At the HSE06+D3(BJ) level, AgHSe (Aem2) (remark: doubtful: it relaxed to a cell whose proportions differ from the given one's by over 8%) shows a computed E_g^dir of 2.480 eV, a direction-averaged hole mass m_h (harmonic mean) of 0.433 m₀, a G_VRH of 4.82 GPa, a Young's modulus (Voigt–Reuss–Hill average) of 13.30 GPa and an isotropic Poisson ratio (VRH) of 0.378. According to N12-SX, SiC2N4 (#224) has a computed E_g^dir of 5.762 eV.